Simulation summary

With r2SCAN, we obtain for a Zn atom (bonded to 3 O; to 4 O without the defect; 2.33 Å from the defect) at an O vacancy (charge +2; the missing O was bonded to 1 In, 1 Ga and 2 Zn; nearest metals Zn at 1.6 Å, In at 2.3 Å, Zn at 2.3 Å, Ga at 2.7 Å and In at 3.4 Å) in a-InGaZnO<sub>4</sub> (cooling rate 270 K/ps) (remark: such values missed their lab check; a learned potential made the glass) a ⁶⁷Zn NMR quadrupolar coupling parameter C_Q of 55.6 MHz and a quadrupolar asymmetry parameter η<sub>Q</sub> of 0.40.